DFT results

gaseous LaH, name: lanthanum monohydride by r²SCAN-D4//ωB97X-D3(BJ) (remark: not checked against measurements; not a one-electron transition, so may not be a spectrum's first strong band) → ionisation energy (vertical) 5.65 eV
gaseous MoH2Cl2, name: dichlorodihydridomolybdenum by B2GP-PLYP-D3(BJ)//ωB97X-D3(BJ) (remark: not checked against measurements) → ionisation energy (vertical) 8.90 eV, electron affinity at the fixed neutral geometry 1.74 eV, adiabatic electron affinity 2.35 eV, E(neutral) − E(anion) at the anion's equilibrium geometry 2.81 eV
gaseous MoF3Cl3, name: trichlorotrifluoromolybdenum by CCSD(T)//ωB97X-D3(BJ) (remark: not checked against measurements) → ionisation energy (vertical) 11.65 eV, ionization energy (adiabatic) 10.72 eV
gaseous InCl2I, name: dichloroiodoindium by r²SCAN-D4//ωB97X-D3(BJ) (remark: not checked against measurements) → ionisation energy (vertical) 10.00 eV, ionization energy (adiabatic) 9.68 eV, adiabatic electron affinity 2.53 eV
gaseous SiF2Br, name: bromodifluorosilyl radical by CCSD(T)//ωB97X-D3(BJ) (remark: not checked against measurements) → ionisation energy (vertical) 9.71 eV, electron affinity at the fixed neutral geometry 1.84 eV, adiabatic electron affinity 2.75 eV, E(neutral) − E(anion) at the anion's equilibrium geometry 3.60 eV
gaseous InMe3(NHMe2), name: (dimethylamine)trimethylindium by PBE0-D3(BJ)//ωB97X-D3(BJ) (remark: not checked against measurements) → ionisation energy (vertical) 8.14 eV, ionization energy (adiabatic) 7.23 eV
gaseous ZnMe(OAc), name: (acetato)(methyl)zinc by r²SCAN-D4//ωB97X-D3(BJ) (remark: not checked against measurements) → ionisation energy (vertical) 9.72 eV, ionization energy (adiabatic) 9.36 eV
gaseous Sb(OMe), name: methoxoantimony by CCSD(T)//ωB97X-D3(BJ) (remark: not checked against measurements) → ionisation energy (vertical) 7.85 eV, ionization energy (adiabatic) 7.71 eV, electron affinity at the fixed neutral geometry 1.02 eV, adiabatic electron affinity 1.15 eV, E(neutral) − E(anion) at the anion's equilibrium geometry 1.18 eV
gaseous Mo(NMe2)3, name: tris(dimethylamido)molybdenum by B2GP-PLYP-D3(BJ)//ωB97X-D3(BJ) (remark: not checked against measurements) → ionisation energy (vertical) 7.04 eV
gaseous HfCpMe2, name: (cyclopentadienyl)dimethylhafnium by CCSD(T)//ωB97X-D3(BJ) (remark: not checked against measurements) → ionisation energy (vertical) 6.22 eV, ionization energy (adiabatic) 6.00 eV, electron affinity at the fixed neutral geometry 0.39 eV, adiabatic electron affinity 0.48 eV, E(neutral) − E(anion) at the anion's equilibrium geometry 0.50 eV
gaseous GaCl(OiPr), name: chloro(isopropoxo)gallium by PBE0-D3(BJ)//ωB97X-D3(BJ) (remark: not checked against measurements) → ionisation energy (vertical) 8.45 eV, electron affinity at the fixed neutral geometry 1.81 eV, adiabatic electron affinity 2.60 eV, E(neutral) − E(anion) at the anion's equilibrium geometry 3.21 eV
gaseous SiBr(OMe)2, name: bromodimethoxosilicon by ωB97M-V//ωB97X-D3(BJ) (remark: not checked against measurements) → ionisation energy (vertical) 7.97 eV, ionization energy (adiabatic) 6.53 eV, electron affinity at the fixed neutral geometry 1.19 eV, adiabatic electron affinity 2.32 eV, E(neutral) − E(anion) at the anion's equilibrium geometry 3.18 eV
gaseous Mo(tBu)F5, name: (tert-butyl)pentafluoromolybdenum by B2GP-PLYP-D3(BJ)//ωB97X-D3(BJ) (remark: not checked against measurements) → ionisation energy (vertical) 10.24 eV, AIE (cation is a loosely bound fragment complex) 7.41 eV, electron affinity at the fixed neutral geometry 2.76 eV, adiabatic electron affinity 3.34 eV, E(neutral) − E(anion) at the anion's equilibrium geometry 3.69 eV
gaseous HfCp2(OMe)2, name: bis(cyclopentadienyl)dimethoxohafnium by PBE0-D3(BJ)//ωB97X-D3(BJ) (remark: not checked against measurements) → ionisation energy (vertical) 7.83 eV, ionization energy (adiabatic) 7.38 eV
gaseous ZnClI, name: chloroiodozinc by B2GP-PLYP-D3(BJ)//ωB97X-D3(BJ) → ionisation energy (vertical) 10.06 eV
gaseous GaH3(AsH3), name: (arsine)trihydridogallium by CCSD(T)//ωB97X-D3(BJ) (remark: not checked against measurements) → ionisation energy (vertical) 10.33 eV, ionization energy (adiabatic) 9.23 eV, adiabatic EA (anion relaxes to weakly associated fragments) 0.48 eV, VDE of the anionic complex of weakly interacting fragments 2.46 eV
gaseous ReO2Cl, name: chlorodioxorhenium by ωB97M-V//ωB97X-D3(BJ) (remark: not checked against measurements) → ionisation energy (vertical) 10.08 eV, ionization energy (adiabatic) 9.93 eV, electron affinity at the fixed neutral geometry 2.27 eV, adiabatic electron affinity 2.53 eV
gaseous GeFCl3, name: trichlorofluorogermane by CCSD(T)//ωB97X-D3(BJ) → ionisation energy (vertical) 12.38 eV
gaseous GeCl(OH)3, name: chlorotrihydroxygermane by PBE0-D3(BJ)//ωB97X-D3(BJ) (remark: not checked against measurements) → ionisation energy (vertical) 11.49 eV, ionization energy (adiabatic) 10.82 eV, adiabatic electron affinity 0.88 eV, E(neutral) − E(anion) at the anion's equilibrium geometry 3.15 eV
gaseous WH2Cl3, name: trichlorodihydridotungsten by B2GP-PLYP-D3(BJ)//ωB97X-D3(BJ) (remark: not checked against measurements; a structure keeps a stray imaginary mode) → ionisation energy (vertical) 8.28 eV, ionization energy (adiabatic) 8.11 eV, electron affinity at the fixed neutral geometry 1.60 eV, adiabatic electron affinity 2.19 eV
gaseous Co(allyl)(CO), name: (allyl)(carbonyl)cobalt by PBE0-D3(BJ)//ωB97X-D3(BJ) (remark: not checked against measurements) → ionisation energy (vertical) 7.08 eV, ionization energy (adiabatic) 6.92 eV, electron affinity at the fixed neutral geometry 0.48 eV, adiabatic electron affinity 0.99 eV
gaseous As(SH), name: (sulfanyl)arsenic by r²SCAN-D4//ωB97X-D3(BJ) (remark: not checked against measurements) → ionisation energy (vertical) 8.32 eV, ionization energy (adiabatic) 8.24 eV, electron affinity at the fixed neutral geometry 1.22 eV, adiabatic electron affinity 1.29 eV, E(neutral) − E(anion) at the anion's equilibrium geometry 1.31 eV
gaseous SiOI, name: iodooxosilicon by B2GP-PLYP-D3(BJ)//ωB97X-D3(BJ) (remark: not checked against measurements) → ionisation energy (vertical) 9.34 eV, electron affinity at the fixed neutral geometry 2.63 eV, adiabatic electron affinity 3.26 eV, E(neutral) − E(anion) at the anion's equilibrium geometry 3.53 eV
gaseous WF6(NHMe2), name: (dimethylamine)hexafluorotungsten by PBE0-D3(BJ)//ωB97X-D3(BJ) (remark: not checked against measurements) → ionisation energy (vertical) 11.58 eV, AIE (cation is a loosely bound fragment complex) 8.36 eV, electron affinity at the fixed neutral geometry 1.51 eV, adiabatic EA (anion relaxes to weakly associated fragments) 2.60 eV, VDE of the anionic complex of weakly interacting fragments 3.73 eV